Calculated properties

Th2BiTe3 (P-4m2) was studied in r²SCAN+rVV10, where its average volume per atom equals 31.0 Å3/atom.

Within r²SCAN, RuBi2 (Pnnm) is found to have an average volume per atom of 24.1 Å3/atom.

VZrPbLiO6 (R3) was studied in r²SCAN, where its average volume per atom equals 12.1 Å3/atom.

BaRb5CsSi8O20 (Cm) was studied in r²SCAN, where its average volume per atom equals 16.8 Å3/atom.